Formula & Symmetry & System & Functional & Result \\
\hline
tetragonal FeMnP$_2$Zr & I$\bar{4}$m2 & neutral P monovacancy, supercell of 25 atoms & PBEsol+DMFT & largest lasting moment of a d shell in the paramagnet 1.575 μB; largest instantaneous moment of a d shell 2.393 μB \\
tetragonal BLaMn$_2$Si$_2$ & P4/mmm & - & PBEsol+DMFT & largest lasting moment of a d shell in the paramagnet 0.753 μB; largest instantaneous moment of a d shell 2.005 μB \\
cubic Al$_2$CNb$_3$ & P4$_1$32 & Tl substitutional on Al, 1 out of 8 & PBEsol+DMFT & largest lasting moment of a d shell in the paramagnet 0.079 μB; largest instantaneous moment of a d shell 1.700 μB \\
cubic Fe$_4$ScV & F$\bar{4}$3m & W substitutional on Sc, 1 out of 4 & PBEsol+DMFT & largest lasting moment of a d shell in the paramagnet 1.071 μB; largest instantaneous moment of a d shell 2.150 μB \\
BaCrS3 & P63/mmc & (10-10) surface, 17.1 Å film & PBEsol+DMFT & largest lasting moment of a d shell in the paramagnet 2.080 μB; largest instantaneous moment of a d shell 2.604 μB \\
CoPtCu & I4mm & (100) surface, 10.6 Å film & PBEsol+DMFT & largest lasting moment of a d shell in the paramagnet 1.735 μB; largest instantaneous moment of a d shell 1.920 μB; mass enhancement of the quasiparticles 3.349 \\
trigonal F$_6$InMoZn & P312 & (11$\bar{2}$0) surface plane, film 11.0 angstroms in thickness & PBEsol+DMFT & largest lasting moment of a d shell in the paramagnet 2.875 μB; largest instantaneous moment of a d shell 2.967 μB \\
tetragonal CoPt$_2$ & I4/mmm & Pd substitutional on Pt, 1 out of 18 & PBEsol+DMFT & largest lasting moment of a d shell in the paramagnet 1.557 μB; largest instantaneous moment of a d shell 1.914 μB \\